First-principles data

- ordered Sb2S1.5Te1.5 (#8): PBEsol nearest-neighbor distance averaged over S atoms 2.538 Å